First-principles data

DFT (r2SCAN) predicts that Fe [Fd-3m] has a D(E<sub>F</sub>) of 0.21 per eV per atom.
DFT (r2SCAN) predicts that Ti4V9 [R-3m] has a D(E<sub>F</sub>) of 1.55 per eV per atom.
DFT (r2SCAN) gives MnV<sub>5</sub> [Imma] a D(E<sub>F</sub>) of 1.07 per eV per atom.
DFT (r2SCAN) gives Ni<sub>3</sub>Mn<sub>4</sub>Sc<sub>2</sub>C<sub>3</sub> [C2/c] a D(E<sub>F</sub>) of 0.45 per eV per atom.
r²SCAN+U gives NiPbTl<sub>2</sub>O<sub>6</sub> [C2] a D(E<sub>F</sub>) of 0.036 per eV per atom.
DFT (r2SCAN) predicts that GaPdRhSc [I-4m2] has a D(E<sub>F</sub>) of 0.29 per eV per atom.
DFT (r2SCAN) gives Ga<sub>8</sub>Pt<sub>3</sub>Ba<sub>3</sub> [Immm] a D(E<sub>F</sub>) of 0.26 per eV per atom.
DFT (r2SCAN) gives Pd<sub>4</sub>HfSc<sub>5</sub> [P4/mmm] a D(E<sub>F</sub>) of 0.71 per eV per atom.
DFT (r2SCAN) predicts that PdLaSi [P2<sub>1</sub>/c] has a D(E<sub>F</sub>) of 0.39 per eV per atom.
DFT (r2SCAN) gives Pd<sub>6</sub>NiTa<sub>2</sub> [Fmmm] a D(E<sub>F</sub>) of 0.73 per eV per atom.
DFT (r2SCAN) predicts that ZnPt<sub>2</sub> [P2/m] has a D(E<sub>F</sub>) of 0.48 per eV per atom.
DFT (r2SCAN) predicts that WTa<sub>5</sub> [Cmmm] has a D(E<sub>F</sub>) of 1.07 per eV per atom.